DFT results

Within DFT (PBEsol), Lu replacing Gd (LuGd) (site 1 of 2) in Gd2O3 (space group No. 206) (1-in-16 replacement) is found to have a lattice constant a of 10.70 Å, a mean distance from the doped site to its 6 nearest neighbours of 2.243 Å and a change in volume per atom of -0.695 %.
Within r2SCAN-L, W substituting for Ti in δ′-Ti2N (space group I41/amd) (1 in 20) is found to have a density of states within about 0.4 eV of the Fermi level of 0.522 states/eV per atom.